FeHf2Pd (P4/mmm, tetragonal) / r²SCAN / imaginary dielectric function ε2 (interband only) at 3 eV 13 / imaginary dielectric function ε2 (interband only) at 5 eV 11
LaMg4Sr (F-43m, cubic) / r²SCAN / imaginary dielectric function ε2 (interband only) at 3 eV 9.6 / imaginary dielectric function ε2 (interband only) at 5 eV 3.5
Sb4AsTe7 (P-3m1) / r2SCAN+rVV10 / imaginary dielectric function ε2 (interband only) at 3 eV 9.6 / imaginary dielectric function ε2 (interband only) at 5 eV 2.1
IrMgSrZn2 (P4/mmm, tetragonal) / r²SCAN / imaginary dielectric function ε2 (interband only) at 0.5 eV 1.7 / imaginary dielectric function ε2 (interband only) at 0.75 eV 1.3 / imaginary dielectric function ε2 (interband only) at 1 eV 2.4 / imaginary dielectric function ε2 (interband only) at 1.25 eV 5.7 / imaginary dielectric function ε2 (interband only) at 1.5 eV 4.0 / imaginary dielectric function ε2 (interband only) at 2 eV 6.3